First-principles data

r2SCAN run on BaCaCdGa2GeO8 (space group P3) finished: E_f = -2.3 eV/atom
the study of a defect (r2SCAN, against HSE06's band edges) run on Sr2Bi2O7 (space group Imma), Na on Sr's site finished: dopant formation energy at mid-gap = 1.97 eV
r2SCAN run on ScTaN2 (space group P63/mmc, #194), interstitial hydrogen finished: Eb of one added H atom = -1.53 eV, partial atomic volume of a single added H atom = 2.8 Å3
r2SCAN run on YAg4Sn3Te8(11-23) surface (space group R-3m, #166) finished: surface energy γ = 0.3 J m-2
r2SCAN+U, at the ground state's structure run on YOBr (space group P4/nmm) finished: estimated depth of the Ce³⁺ 5d level below the conduction band edge = 0.97 eV
r2SCAN run on Mg11Ga18S36 (space group P1) finished: cell volume per atom = 23 Å^3/atom
r2SCAN run on γ-TiCu (space group P4/nmm) finished: volumetric mass density = 6.56 g/cm3, formation energy ΔEcp relative to the most competing phases = -10 meV atom⁻¹, cohesive energy = 4.43 eV/atom, DOS(EF) = 0.58 per eV per atom [measured: TiCu (amorphous): density 6.25 g/cm³]
r2SCAN+rVV10 run on Ba2VSe4 (space group P21/m) finished: bulk modulus = 31 GPa
r2SCAN run on Mn2GaO6 (space group Pnnm, #58), neutral oxygen vacancy defect finished: change in total supercell magnetisation on introducing a vacancy = 0.53 μB
r2SCAN run on CsKNaBP2 (space group P4/nmm) finished: bulk modulus = 21 GPa
vdW-DF3-opt2 run on Ga(OH)2F (space group P212121, #19) finished: volumetric mass density = 4.15 g/cm3, formation energy ΔEcp relative to the most competing phases = -11 meV atom⁻¹
r2SCAN+D4 run on GeSeS (space group Pc, #7) finished: shear modulus of elasticity = 8 GPa, Young's modulus E = 20 GPa
r2SCAN run on Na3InV2O8 (space group Pnnm, #58) finished: net spin moment = 0.0 μB per atom
r2SCAN+U run on ordered Cs0.5Li0.5CuSi2O6(001) surface (space group C2/m, #12) finished: surface energy γ = 0.3 J m-2
r2SCAN run on Ca2Pd6Si (space group R-3m, #166) finished: net spin moment = 0.0 μB per atom
r2SCAN run on Ba2La5As3S4 (space group R-3m, #166) finished: net spin moment = 0.0 μB per atom